Compound & System & Method & Remark & O K-edge XANES peak height (absolute cross section, peak 1 of 5) [Mb] & O K-edge XANES peak height (absolute cross section, 2nd of 5 peaks) [Mb] & O K-edge NEXAFS cross section at the 3rd of 5 maxima [Mb] & O K-edge absorption cross section at the 4th of 5 peaks [Mb] & O K-edge absorption cross section at the 5th of 5 peaks [Mb] \\
\hline
amorphous InGaZnO4 & O atom (neighbours Ga at 1.81 Å (which has 4 O), Zn at 1.96 Å (4 O), Zn at 1.96 Å (4 O); 2.81 Å from the defect) at an O vacancy (charge 0; the missing O was bonded to 1 In, 1 Ga and 2 Zn; nearest metals In at 1.7 Å, Ga at 1.7 Å, Zn at 2.4 Å, Zn at 2.8 Å and In at 3.6 Å), 1 eV broadening, energy scale calibrated to ZnO's measured peak & LAK with a full core hole on r2SCAN geometries & not checked against measurements; a learned potential made the glass & 0.77 & 0.86 & 0.68 & 0.74 & 0.47 \\